Calculated properties

r²SCAN run on N on As's site with added H near the interface of Al2O3 on As-terminated In0.5Ga0.5As(001), 3.8 Å into the In0.5Ga0.5As from interface 1, the upper As-terminated (001) face of In0.5Ga0.5As against Al2O3 (remark: one site in one model; shallow levels aren't counted) finished: sole stable charge state within the In0.5Ga0.5As band gap = 1 e